Calculated properties

At the r²SCAN+rVV10 level, GaHg2CuSe4 in No. 121 shows a ⟨V_Bader⟩(Cu) of 15.6 Å3, a ⟨V_Bader⟩(Hg) of 26.3 Å3, a ⟨V_Bader⟩(Ga) of 15.1 Å3 and a ⟨V_Bader⟩(Se) of 29.2 Å3.
At the r2SCAN meta-GGA level, Sr(AsF6)(BF4) in Pnma shows a ⟨V_Bader⟩(Sr) of 16.3 Å3, a ⟨V_Bader⟩(B) of 1.0 Å3, a ⟨V_Bader⟩(As) of 5.0 Å3 and a ⟨V_Bader⟩(F) of 14.9 Å3.
At the r2SCAN meta-GGA level, Mg2Al3VS8 in R-3m shows a ⟨V_Bader⟩(Mg) of 6.3 Å3, a ⟨V_Bader⟩(Al) of 4.7 Å3, a ⟨V_Bader⟩(V) of 9.9 Å3 and a ⟨V_Bader⟩(S) of 28.7 Å3.
At the r2SCAN meta-GGA level, Y12InGa7 in I4/mcm shows a ⟨V_Bader⟩(Y) of 18.6 Å3, a ⟨V_Bader⟩(In) of 46.3 Å3 and a ⟨V_Bader⟩(Ga) of 34.7 Å3.
According to r2SCAN meta-GGA, YSc2P3 in Immm has a ⟨V_Bader⟩(Y) of 14.3 Å3, a ⟨V_Bader⟩(Sc) of 10.9 Å3 and a ⟨V_Bader⟩(P) of 28.4 Å3.
According to r2SCAN meta-GGA, VCu2Te3 in No. 12 has a ⟨V_Bader⟩(Cu) of 14.7 Å3, a ⟨V_Bader⟩(V) of 11.9 Å3 and a ⟨V_Bader⟩(Te) of 32.6 Å3.
At the r2SCAN meta-GGA level, Sn2CuRhLa in No. 11 shows a ⟨V_Bader⟩(La) of 23.1 Å3, a ⟨V_Bader⟩(Rh) of 23.0 Å3, a ⟨V_Bader⟩(Cu) of 17.1 Å3 and a ⟨V_Bader⟩(Sn) of 22.9 Å3.
At the r²SCAN+rVV10 level, MnNiRb2S4 in No. 70 shows a ⟨V_Bader⟩(Rb) of 27.5 Å3, a ⟨V_Bader⟩(Ni) of 12.1 Å3, a ⟨V_Bader⟩(Mn) of 10.9 Å3 and a ⟨V_Bader⟩(S) of 31.4 Å3.
According to r2SCAN meta-GGA, UEuBa2O6 in No. 14 has a ⟨V_Bader⟩(Ba) of 24.2 Å3, a ⟨V_Bader⟩(Eu) of 15.8 Å3, a ⟨V_Bader⟩(U) of 14.7 Å3 and a ⟨V_Bader⟩(O) of 15.2 Å3.
At the r2SCAN meta-GGA level, PaKRb2F8 in No. 119 shows a ⟨V_Bader⟩(Rb) of 24.9 Å3, a ⟨V_Bader⟩(K) of 19.8 Å3, a ⟨V_Bader⟩(Pa) of 14.9 Å3 and a ⟨V_Bader⟩(F) of 15.9 Å3.
According to r2SCAN meta-GGA, Sn2PtSr2 in No. 12 has a ⟨V_Bader⟩(Sr) of 20.7 Å3, a ⟨V_Bader⟩(Pt) of 31.7 Å3 and a ⟨V_Bader⟩(Sn) of 35.2 Å3.
According to r2SCAN meta-GGA, Sc2FeGe2 in Pbam has a ⟨V_Bader⟩(Sc) of 11.6 Å3, a ⟨V_Bader⟩(Fe) of 18.2 Å3 and a ⟨V_Bader⟩(Ge) of 22.8 Å3.
At the r2SCAN meta-GGA level, In3Hf4Sc2N3 in No. 15 shows a ⟨V_Bader⟩(Sc) of 10.7 Å3, a ⟨V_Bader⟩(Hf) of 14.9 Å3, a ⟨V_Bader⟩(In) of 27.7 Å3 and a ⟨V_Bader⟩(N) of 12.9 Å3.
At the r2SCAN meta-GGA level, RhPtSn2 in Pmc21 shows a ⟨V_Bader⟩(Rh) of 19.0 Å3, a ⟨V_Bader⟩(Pt) of 22.0 Å3 and a ⟨V_Bader⟩(Sn) of 17.9 Å3.
At the r2SCAN meta-GGA level, Y2NiZn7 in P-4m2 shows a ⟨V_Bader⟩(Y) of 16.4 Å3, a ⟨V_Bader⟩(Ni) of 16.9 Å3 and a ⟨V_Bader⟩(Zn) of 17.5 Å3.
According to r2SCAN meta-GGA, Pd12MnCr3 in No. 123 has a ⟨V_Bader⟩(Cr) of 10.7 Å3, a ⟨V_Bader⟩(Mn) of 10.8 Å3 and a ⟨V_Bader⟩(Pd) of 16.2 Å3.
According to r2SCAN meta-GGA, thortveitite-type In2Ge2O7 has a ⟨V_Bader⟩(In) of 12.4 Å3, a ⟨V_Bader⟩(Ge) of 7.3 Å3 and a ⟨V_Bader⟩(O) of 14.8 Å3.
According to r2SCAN meta-GGA, W2NbTa6 in No. 12 has a ⟨V_Bader⟩(Ta) of 17.0 Å3, a ⟨V_Bader⟩(Nb) of 15.7 Å3 and a ⟨V_Bader⟩(W) of 19.9 Å3.
At the r2SCAN meta-GGA level, Tl-1212 Cu2CaSr2TlO7 shows a ⟨V_Bader⟩(Tl) of 18.3 Å3, a ⟨V_Bader⟩(Sr) of 15.8 Å3, a ⟨V_Bader⟩(Ca) of 10.8 Å3, a ⟨V_Bader⟩(Cu) of 9.2 Å3 and a ⟨V_Bader⟩(O) of 12.9 Å3.
According to r2SCAN meta-GGA, RhNi2MgC in No. 123 has a ⟨V_Bader⟩(Mg) of 5.4 Å3, a ⟨V_Bader⟩(Ni) of 13.1 Å3, a ⟨V_Bader⟩(Rh) of 18.6 Å3 and a ⟨V_Bader⟩(C) of 8.0 Å3.
According to r2SCAN meta-GGA, Ca2SnMoO6 in P21/c has a ⟨V_Bader⟩(Ca) of 11.5 Å3, a ⟨V_Bader⟩(Sn) of 9.8 Å3, a ⟨V_Bader⟩(Mo) of 10.5 Å3 and a ⟨V_Bader⟩(O) of 13.1 Å3.
According to r²SCAN+rVV10, PdBa2 in No. 186 has a ⟨V_Bader⟩(Ba) of 45.9 Å3 and a ⟨V_Bader⟩(Pd) of 42.9 Å3.
According to r²SCAN+rVV10, CdTbCsTe3 in No. 63 has a ⟨V_Bader⟩(Cs) of 39.3 Å3, a ⟨V_Bader⟩(Tb) of 18.4 Å3, a ⟨V_Bader⟩(Cd) of 22.1 Å3 and a ⟨V_Bader⟩(Te) of 47.3 Å3.
According to r2SCAN meta-GGA, MgZn7O8 in Cm has a ⟨V_Bader⟩(Mg) of 5.0 Å3, a ⟨V_Bader⟩(Zn) of 10.6 Å3 and a ⟨V_Bader⟩(O) of 13.7 Å3.
At the r2SCAN meta-GGA level, KAg2GaF6 in P21/c shows a ⟨V_Bader⟩(K) of 18.2 Å3, a ⟨V_Bader⟩(Ag) of 20.0 Å3, a ⟨V_Bader⟩(Ga) of 6.5 Å3 and a ⟨V_Bader⟩(F) of 13.6 Å3.
According to r2SCAN meta-GGA, CuRhNiSr in No. 160 has a ⟨V_Bader⟩(Sr) of 20.2 Å3, a ⟨V_Bader⟩(Ni) of 17.9 Å3, a ⟨V_Bader⟩(Rh) of 23.1 Å3 and a ⟨V_Bader⟩(Cu) of 17.3 Å3.
According to r2SCAN meta-GGA, Ir6RuMn2 in No. 2 has a ⟨V_Bader⟩(Mn) of 9.3 Å3, a ⟨V_Bader⟩(Ru) of 13.2 Å3 and a ⟨V_Bader⟩(Ir) of 15.6 Å3.
According to r2SCAN meta-GGA, BaCaRh2N2 in P-4m2 has a ⟨V_Bader⟩(Ba) of 24.8 Å3, a ⟨V_Bader⟩(Ca) of 12.4 Å3, a ⟨V_Bader⟩(Rh) of 23.6 Å3 and a ⟨V_Bader⟩(N) of 12.8 Å3.
According to r2SCAN meta-GGA, Sn2Ca3N2 in No. 139 has a ⟨V_Bader⟩(Ca) of 13.3 Å3, a ⟨V_Bader⟩(Sn) of 32.7 Å3 and a ⟨V_Bader⟩(N) of 17.4 Å3.
According to r²SCAN+U, Pu3NpK4O8 in No. 166 has a ⟨V_Bader⟩(K) of 19.4 Å3, a ⟨V_Bader⟩(Np) of 19.4 Å3, a ⟨V_Bader⟩(Pu) of 19.0 Å3 and a ⟨V_Bader⟩(O) of 15.9 Å3.
At the r²SCAN+rVV10 level, SnSbAs in No. 156 shows a ⟨V_Bader⟩(Sn) of 23.9 Å3, a ⟨V_Bader⟩(Sb) of 27.7 Å3 and a ⟨V_Bader⟩(As) of 24.4 Å3.
According to r2SCAN meta-GGA, K2Li(NH2)3 in P42/m has a ⟨V_Bader⟩(K) of 20.1 Å3, a ⟨V_Bader⟩(Li) of 3.4 Å3, a ⟨V_Bader⟩(N) of 20.0 Å3 and a ⟨V_Bader⟩(H) of 5.5 Å3.